Relaxed structures from a DFT study of these cases:
- pentakis(dimethylamido)tantalum adsorbed on a full inhibitor layer of aniline (bound by aniline → C6H6N* + ½ H2; 2.7 per nm²) on bare W(110)
- the reaction [C6H5N]H* + Ta(NMe2)5 → [C6H5N]Ta(NMe2)4* + HNMe2 (Ta(NMe2)5 = pentakis(dimethylamido)tantalum) at a full inhibitor layer of aniline (bound by aniline → C6H6N* + ½ H2; 2.7 per nm²) on bare W(110)
- the reaction Ta(NMe2)5 → Ta(NMe2)4* + NMe2* (Ta(NMe2)5 = pentakis(dimethylamido)tantalum) at a full inhibitor layer of aniline (bound by aniline → C6H6N* + ½ H2; 2.7 per nm²) on bare W(110)
- pentakis(dimethylamido)tantalum adsorbed on a full inhibitor layer of aniline (bound by aniline → C6H6N* + ½ H2; 2.7 per nm²), less one molecule per cell, on bare W(110)
- the reaction Ta(NMe2)5 → Ta(NMe2)4* + NMe2* (Ta(NMe2)5 = pentakis(dimethylamido)tantalum) at a full inhibitor layer of aniline (bound by aniline → C6H6N* + ½ H2; 2.7 per nm²), less one molecule per cell, on bare W(110)
- the reaction [C6H6N]* + Ta(NMe2)5 → NMe2* + [C6H6N]Ta(NMe2)4* (Ta(NMe2)5 = pentakis(dimethylamido)tantalum) at a full inhibitor layer of aniline (bound by aniline → C6H6N* + ½ H2; 2.7 per nm²), less one molecule per cell, on bare W(110)

They can include metastable forms and reference structures, such as a clean host or a free molecule. Learned potentials proposed many of the starting structures, and made any amorphous part.

A slab (C28H48N8TaW84), relaxed in r2SCAN+rVV10 with the first 42 atoms held:
169
Lattice="12.9382 0 0 -5.9863 11.47 0 0 0 30" pbc="T T F"
W 3.862 0.273 6
W 11.586 0.819 6
W 6.373 1.365 6
W 1.159 1.912 6
W 8.883 2.458 6
W 3.669 3.004 6
W -1.545 3.55 6
W 6.179 4.096 6
W 0.965 4.643 6
W 8.69 5.189 6
W 3.476 5.735 6
W -1.738 6.281 6
W 5.986 6.827 6
W 0.772 7.374 6
W 8.497 7.92 6
W 3.283 8.466 6
W -1.931 9.012 6
W 5.793 9.558 6
W 0.579 10.104 6
W -4.635 10.651 6
W 3.09 11.197 6
W 0 0 8.235
W 7.724 0.546 8.235
W 2.51 1.092 8.235
W 10.235 1.639 8.235
W 5.021 2.185 8.235
W -0.193 2.731 8.235
W 7.531 3.277 8.235
W 2.317 3.823 8.235
W 10.042 4.37 8.235
W 4.828 4.916 8.235
W -0.386 5.462 8.235
W 7.338 6.008 8.235
W 2.124 6.554 8.235
W -3.09 7.101 8.235
W 4.635 7.647 8.235
W -0.579 8.193 8.235
W 7.145 8.739 8.235
W 1.931 9.285 8.235
W -3.283 9.832 8.235
W 4.441 10.378 8.235
W -0.772 10.924 8.235
W 11.583 0.841 10.445
W 3.288 8.45 10.446
W 3.114 11.159 10.416
W 3.861 0.279 10.472
W 6.346 1.359 10.462
W 1.153 1.915 10.518
W 8.882 2.454 10.465
W 3.643 3.005 10.473
W -1.528 3.573 10.477
W 6.206 4.082 10.463
W 0.966 4.644 10.493
W 8.695 5.177 10.451
W 3.469 5.752 10.472
W -1.734 6.302 10.483
W 6.003 6.822 10.462
W 0.745 7.385 10.48
W 8.492 7.931 10.481
W -1.922 9.041 10.497
W 5.812 9.549 10.508
W 0.578 10.088 10.453
W -4.619 10.667 10.499
W 7.833 0.52 12.553
W 10.211 1.686 12.585
W 5.037 2.158 12.648
W 10.001 4.349 12.601
W 4.873 4.873 12.607
W 2.113 6.56 12.617
W -3.125 7.134 12.572
W 4.41 10.416 12.579
W -0.182 2.8 12.674
W 7.532 3.281 12.706
W 2.325 3.867 12.723
W -0.481 5.487 12.733
W 7.365 5.989 12.702
W 4.653 7.627 12.725
W 7.102 8.744 12.699
W 1.932 9.221 12.694
W -3.286 9.868 12.651
W -0.681 10.903 12.746
W 12.813 0.028 12.755
W 2.615 1.151 12.767
W -0.595 8.202 12.773
N 6.355 2.193 14.333
N 2.775 5.458 14.319
C 6.713 0.807 14.546
N -0.791 6.776 14.524
C 4.128 5.925 14.56
H -2.963 6.58 14.611
C -5.072 10.503 14.646
C 2.56 10.6 14.615
C -3.696 11.084 14.629
C 8.138 0.541 14.699
C 0.036 1.369 14.679
C 5.096 4.876 14.795
C 5.834 7.68 14.848
C 0.181 9.88 14.826
C 6.496 5.267 14.91
C 6.871 6.64 14.934
C 4.427 7.314 14.877
C 1.612 9.531 14.866
H 3.593 10.411 14.948
C -0.28 11.26 14.873
C 6.732 11.392 14.884
H -0.798 1.969 15.036
H -2.908 10.428 15.026
C 2.46 1.008 15.063
C 1.346 1.865 15.144
H 7.795 9.516 15.104
H 8.77 1.261 15.216
H 6.122 2.696 15.19
H 2.288 5.172 15.168
C -2.065 6.733 15.249
H 1.203 6.935 15.182
H 4.723 3.98 15.281
H 7.197 4.56 15.342
H 6.054 8.619 15.347
H -0.483 9.174 15.319
H 7.798 6.899 15.431
H 3.709 7.931 15.402
H 4.87 0.044 15.516
H 3.376 1.321 15.547
H 1.914 8.742 15.543
H 5.909 11.069 15.511
H 0.626 3.645 15.579
C 0.217 6.75 15.59
H -2.211 7.644 15.847
N 1.391 3.041 15.883
H -2.104 5.861 15.92
H 0.212 5.769 16.09
H -1.188 3.553 16.199
H 0.005 7.499 16.367
H 10.722 2.255 16.818
H 5.32 2.225 17.017
C -1.536 3.071 17.115
H 0.578 0.077 17.31
H 5.016 4.542 17.298
H 10.777 3.809 17.646
H 4.227 1.066 17.784
C 4.668 2.057 17.889
Ta 1.612 2.776 17.924
H -4.068 10.526 17.854
N -0.458 2.6 17.954
N 3.65 3.082 17.996
C 4.302 4.376 18.113
H 3.574 5.187 18.087
C -4.798 11.283 18.172
H -0.319 5.075 18.383
N 1.86 0.983 18.709
H 5.331 2.052 18.769
H -5.451 10.825 18.929
H 11.142 1.386 19.051
H 4.873 4.453 19.052
H 0.776 6.27 19.094
C -1.039 2.166 19.217
N 1.438 4.275 19.231
C 0.367 5.257 19.208
H -1.543 2.995 19.737
H -2.638 11.34 19.707
C 2.619 0.668 19.901
H -0.278 1.763 19.886
H -0.205 5.24 20.146
H 3.162 1.543 20.256
H 3.101 3.784 20.421
C 2.284 4.5 20.389
H 2.713 5.511 20.383
H 1.956 0.319 20.705
H 1.695 4.401 21.311

A slab (C28H48N8TaW84), relaxed in r2SCAN+rVV10 with the first 42 atoms held:
169
Lattice="12.9382 0 0 -5.9863 11.47 0 0 0 30" pbc="T T F"
W 3.862 0.273 6
W 11.586 0.819 6
W 6.373 1.365 6
W 1.159 1.912 6
W 8.883 2.458 6
W 3.669 3.004 6
W -1.545 3.55 6
W 6.179 4.096 6
W 0.965 4.643 6
W 8.69 5.189 6
W 3.476 5.735 6
W -1.738 6.281 6
W 5.986 6.827 6
W 0.772 7.374 6
W 8.497 7.92 6
W 3.283 8.466 6
W -1.931 9.012 6
W 5.793 9.558 6
W 0.579 10.104 6
W -4.635 10.651 6
W 3.09 11.197 6
W 0 0 8.235
W 7.724 0.546 8.235
W 2.51 1.092 8.235
W 10.235 1.639 8.235
W 5.021 2.185 8.235
W -0.193 2.731 8.235
W 7.531 3.277 8.235
W 2.317 3.823 8.235
W 10.042 4.37 8.235
W 4.828 4.916 8.235
W -0.386 5.462 8.235
W 7.338 6.008 8.235
W 2.124 6.554 8.235
W -3.09 7.101 8.235
W 4.635 7.647 8.235
W -0.579 8.193 8.235
W 7.145 8.739 8.235
W 1.931 9.285 8.235
W -3.283 9.832 8.235
W 4.441 10.378 8.235
W -0.772 10.924 8.235
W 11.585 0.841 10.45
W 3.288 8.451 10.445
W 0.58 10.09 10.447
W 3.116 11.159 10.416
W 3.861 0.28 10.468
W 6.347 1.36 10.461
W 1.151 1.915 10.522
W 8.882 2.454 10.465
W 3.644 3.006 10.474
W -1.527 3.571 10.481
W 6.205 4.082 10.465
W 0.965 4.642 10.494
W 8.693 5.177 10.451
W 3.471 5.752 10.473
W -1.735 6.298 10.481
W 6.002 6.821 10.464
W 0.745 7.385 10.479
W 8.49 7.929 10.478
W -1.922 9.038 10.49
W 5.813 9.55 10.511
W -4.622 10.668 10.499
W 7.835 0.521 12.551
W 10.215 1.688 12.59
W 5.037 2.157 12.648
W 9.997 4.348 12.604
W 4.873 4.87 12.621
W 2.11 6.562 12.61
W -3.13 7.128 12.568
W -3.277 9.861 12.635
W 4.412 10.419 12.581
W -0.176 2.8 12.692
W 7.532 3.28 12.705
W 2.321 3.864 12.721
W -0.49 5.487 12.733
W 7.357 5.99 12.708
W 4.648 7.628 12.724
W 7.099 8.745 12.702
W 1.932 9.222 12.697
W -0.678 10.902 12.733
W 12.811 0.032 12.776
W 2.614 1.146 12.76
W -0.593 8.205 12.755
N 6.35 2.19 14.337
N 2.757 5.445 14.309
C 6.716 0.805 14.546
N -0.813 6.805 14.505
C 4.106 5.921 14.561
H -2.992 6.639 14.595
C -5.081 10.482 14.639
C 2.57 10.603 14.61
C -3.7 11.05 14.584
C 8.142 0.544 14.698
C 0.059 1.354 14.726
C 5.078 4.88 14.821
C 0.197 9.871 14.81
C 6.477 5.279 14.924
C 6.848 6.653 14.939
C 4.4 7.316 14.873
C 5.806 7.688 14.853
C 1.628 9.531 14.865
H 3.604 10.42 14.942
C -0.271 11.247 14.856
C 6.735 11.378 14.911
C 2.484 0.966 15.04
H -2.912 10.377 14.961
H -0.767 1.973 15.081
H 2.24 5.182 15.148
H 7.791 9.49 15.086
H 8.774 1.266 15.212
C 1.374 1.799 15.236
H 6.115 2.691 15.193
C -2.09 6.82 15.222
H 1.179 6.952 15.155
H 4.714 3.99 15.327
H 6.019 8.63 15.349
H -0.467 9.163 15.297
H 7.184 4.575 15.351
H 7.774 6.917 15.437
H 3.677 7.936 15.388
H 4.865 0.014 15.485
H 3.4 1.243 15.539
H 5.914 11.047 15.538
C 0.195 6.765 15.571
H 1.928 8.748 15.552
H 0.627 3.503 15.807
H -2.226 7.764 15.77
H -2.149 5.99 15.941
N 1.407 2.901 16.067
H 0.187 5.784 16.067
H -0.005 7.516 16.35
H -1.429 4.132 16.441
H 5.122 1.598 16.899
H 2.291 5.963 17.007
H -1.105 2.541 17.13
H -2.487 11.302 17.262
C -1.196 3.6 17.378
H 4.016 6.103 17.39
H 4.861 3.195 17.626
C 4.73 2.123 17.781
C 3.017 5.959 17.819
N 3.338 1.796 18.034
H 10.866 3.71 18.031
N 0.008 4.097 18.025
Ta 1.837 3.165 18.101
C 3.182 0.361 18.17
H 2.139 0.102 18.361
H -0.833 6.005 18.363
H 2.795 6.819 18.466
H 5.361 1.813 18.63
N 2.939 4.72 18.572
C -0.311 5.206 18.909
H -2.192 11.442 18.997
H 0.595 5.628 19.344
H 4.827 4.946 19.48
H -0.86 2.52 19.575
H -0.97 4.894 19.734
N 1.219 2.238 19.789
C 3.78 4.758 19.754
C -0.149 2.055 20.248
H -0.395 0.986 20.323
H 3.734 3.815 20.298
H 3.463 5.562 20.431
H 3.145 1.697 20.466
C 2.101 1.599 20.755
H 1.875 0.529 20.866
H -0.285 2.483 21.252
H 1.968 2.058 21.744
